We ran harmonic transition-state theory on optB88-vdW//rev-vdW-DF2 on H* transfer to an acac ligand of Ru(acac)2* giving Ru(acac)* + Hacac* on Ru(10-11) (Hacac: acetylacetone (enol), acac: acetylacetonate) (remark: the same calculation in rev-vdW-DF2 missed its lab check on barriers; close to its periodic image, so may depend on the cell's size; only an estimate, as no saddle converged) and found that its log10 of the backward rate constant in s⁻¹ (300 °C, per site at unit coverages) is 0.1. When the loss of one Cl atom from adsorbed SiClI3 to the Ni/Si-terminated NiSi(111) surface, leaving SiI3* and Cl* is calculated with harmonic transition-state theory on RPBE//rev-vdW-DF2 (remark: the path may rise further; a lower path, on which other bonds change too, may exist; only an estimate, as no saddle converged), the log10 of the backward rate constant in s⁻¹ (300 °C, per site at unit coverages) is -6.0 and the log10 of the reaction probability per collision from the gas (300 °C) is -13.3. We ran harmonic transition-state theory on optB88-vdW//rev-vdW-DF2 on the reaction Zn(C2H5)Cl* → Zn(C2H5)* + Cl* on Mo(110) (remark: the same calculation in rev-vdW-DF2 missed its lab check on barriers; no saddle, as the path falls straight to the products; a reactant or product has no intact minimum) and found that its log10 of the backward rate constant in s⁻¹ (300 °C, per site at unit coverages) is 3.9. When the reaction MoBr* → Mo* + Br* on Si-terminated tetragonal MoSi2(112) precovered with 12.1 O per nm² (1.24 nm² cell) is calculated with harmonic transition-state theory on rev-vdW-DF2 (remark: this method missed its lab check on clean surfaces' barriers; the surface itself rearranges; the layer rearranges into a higher form than its reference, and a lower one may exist; an adsorbed atom has sunk below the surface; the layer has a lower arrangement that the search missed; may include a further rebuilding of the surface), the log10 of the backward rate constant in s⁻¹ (300 °C, per site at unit coverages) is 9.9. We ran harmonic transition-state theory on RPBE//rev-vdW-DF2 on the reaction Rh(C2H5)F5* → Rh(C2H4)F5* + H* on Al/Rh-terminated RhAl(110) (remark: only an estimate, as no saddle converged; a reactant or product has no intact minimum) and found that its log10 of the backward rate constant in s⁻¹ (300 °C, per site at unit coverages) is 1.6. We ran harmonic transition-state theory on rev-vdW-DF2 on the reaction SiH3Cl* → SiH3* + Cl* on Si-terminated NiSi2(111) precovered with 3.3 (EtCp) per nm² (simulation cell of 1.54 nm² in the surface plane) (remark: this method missed its lab check on clean surfaces' barriers; the layer rearranges into a lower form than its reference; the layer has a lower arrangement that the search missed; the barrier may be too high, as the path starts above the reactants' lowest state; the surface itself rearranges; the search may have missed a lower arrangement of the layer) and found that its log10 of the backward rate constant in s⁻¹ (300 °C, per site at unit coverages) is -0.1. When Mo(HN(CH3)2)(NH)* → Mo(NH)* + HN(CH3)2* on the Mo/N-terminated β-Mo2N(001) surface is calculated with harmonic transition-state theory on rev-vdW-DF2 (remark: this method missed its lab check on barriers; the program warned about an electronic state), the log10 of the backward rate constant in s⁻¹ (300 °C, per site at unit coverages) is 4.9. We ran harmonic transition-state theory on optB88-vdW//rev-vdW-DF2 on the reaction TiCpCl* → TiCl* + (Cp)* on Si-terminated C54-TiSi2(111) (remark: the same calculation in rev-vdW-DF2 missed its lab check on barriers; the surface itself rearranges; the saddle is mainly another motion than the bond's breaking) and found that its log10 of the backward rate constant in s⁻¹ (300 °C, per site at unit coverages) is 7.2. We ran harmonic transition-state theory on optB88-vdW//rev-vdW-DF2 on the reaction Cu(CH3C(O)CHC(CH2)O)(acac)* → Cu(acac)* + CH3C(O)CHC(CH2)O* on Al-terminated θ-CuAl2(001) (acac: acetylacetonate) (remark: the same calculation in rev-vdW-DF2 missed its lab check on barriers; the surface itself rearranges) and found that its log10 of the backward rate constant in s⁻¹ (300 °C, per site at unit coverages) is 0.7. When the reaction Al(C2H5)3* + CoCl2* → Al(C2H5)3Cl* + CoCl* on the Al/Co-terminated CoAl(110) surface is calculated with harmonic transition-state theory on optB88-vdW//rev-vdW-DF2 (remark: the same calculation in rev-vdW-DF2 missed its lab check on barriers; the program warned about an electronic state; only an estimate, as no saddle converged), the log10 of the backward rate constant in s⁻¹ (300 °C, per site at unit coverages) is 13.1. When CH3O* -> CH3* + O* on PtSi(011) with Si termination, in the b < a < c setting is calculated with harmonic transition-state theory on RPBE//rev-vdW-DF2 (remark: the surface itself rearranges), the log10 of the backward rate constant in s⁻¹ (300 °C, per site at unit coverages) is -10.7. When the reaction SiH2F2* → SiH2F* + F* on Rh(211) is calculated with harmonic transition-state theory on optB88-vdW//rev-vdW-DF2 (remark: the same calculation in rev-vdW-DF2 missed its lab check on barriers; a bond is so stretched that an adsorbate may be little more than its pieces; it probably has a faster way to split; only an estimate, as no saddle converged; a reactant or product has no intact minimum), the log10 of the backward rate constant in s⁻¹ (300 °C, per site at unit coverages) is 11.5. We ran harmonic transition-state theory on r²SCAN+rVV10//rev-vdW-DF2 on the reaction Si2* → 2 Si* on Ni-terminated δ-Ni2Si(100) (axes b < a < c) (remark: the same calculation in rev-vdW-DF2 missed its lab check on barriers; the surface itself rearranges; the saddle has no imaginary mode on a rigid slab) and found that its log10 of the backward rate constant in s⁻¹ (300 °C, per site at unit coverages) is 12.3. When the elementary step WO((CH3)3CN)* → W((CH3)3CN)* + O* over W(110) is calculated with harmonic transition-state theory on r²SCAN+rVV10//rev-vdW-DF2 (remark: the same calculation in rev-vdW-DF2 missed its lab check on barriers; a bond is so stretched that an adsorbate may be little more than its pieces; a ligand is bound by another atom than usual; the saddle has no imaginary mode on a rigid slab; the barrier may be too low, as DFT didn't follow the whole path), the log10 of the backward rate constant in s⁻¹ (300 °C, per site at unit coverages) is 0.5. We ran harmonic transition-state theory on optB88-vdW//rev-vdW-DF2 on SiH3OC(CH3)(CHC(CH3)(O))* → SiH2OC(CH3)(CHC(CH3)(O))* + H* on Ir(211) (remark: the same calculation in rev-vdW-DF2 missed its lab check on barriers; a pose with a barely broken bond is lower; it probably has a faster way to split; the saddle is mainly another motion than the bond's breaking) and found that its log10 of the backward rate constant in s⁻¹ (300 °C, per site at unit coverages) is -4.0. When the reaction SiC* → C* + Si* on Al/Sc-terminated Al3Sc(111) is calculated with harmonic transition-state theory on rev-vdW-DF2 (remark: this method missed its lab check on barriers; an adsorbed atom has sunk below the surface), the log10 of the backward rate constant in s⁻¹ (300 °C, per site at unit coverages) is 0.2.